[HISS] Ge dangling bond (backed by two Si and one Ge) with N in place of the Ge near the interface of SiO2 on relaxed Si0.5Ge0.5(001), 1.4 Å deep in Si₀.₅Ge₀.₅, measured from interface 1 (remark: one site in one model; one charge is only metastable; the same calculation in HSE06 missed its lab check): thermodynamic charge transition level ε(0/-1) referenced to the Si₀.₅Ge₀.₅ valence band maximum = 1.39 eV, thermodynamic charge transition level ε(-1/-2) referenced to the Si₀.₅Ge₀.₅ valence band maximum = 1.45 eV